formula & symmetry & system & functional & remark & net p spin on the atom (in its PAW sphere) [electrons] \\
\hline
baddeleyite-type HfO$_2$ & - & fluorine-aluminum pair (FO–AlHf), charge +1, spin 1/2, on the O site with 3 Hf at a mean 2.08 Å, about C1 symmetry, nucleus: O with 1 Al at 1.94 Å and 3 Hf at 2.23 to 2.67 Å, 2.4 Å from the atom with the most spin & HSE & a lower, rearranged state exists & 0.152 \\
alpha-quartz O$_2$Si & - & interstitial fluorine atom ($\mathrm{F_{i}}$), charge 0, spin 1/2, about C1 symmetry, nucleus: O with 2 Si at 1.60 to 1.62 Å, 2.57 Å from the atom with the most spin & HSE & - & 0.029 \\
α-Al$_2$O$_3$ & - & vacancy-nitrogen pair (VO–NO), charge +2, spin 1/2, about C1 symmetry, nucleus: O with 4 Al at 1.87 to 1.96 Å, 2.57 Å from the atom with the most spin & HSE & - & 0.024 \\
beta-Si3N4 & P63/m & Ge on Si's site next to a vacancy of N, charge -2, spin 1/2, on the N site with 3 Si at a mean 1.74 Å, about Cs symmetry, nucleus: N with 3 Si at 1.73 to 1.74 Å, 3.52 Å from the atom with the most spin, mean of 2 alike & HSE & - & 0.004 \\